Calculated properties

Formula & Space group & System & Theory & Theoretical energy gap [eV] \\
\hline
ordered CdS$_{0.25}$Se$_{0.25}$Te$_{0.5}$ & P$\bar{4}$2m, no. 111 & applied [001]–[100] shear of +2.25% & hybrid DFT (HSE06) & 1.31 \\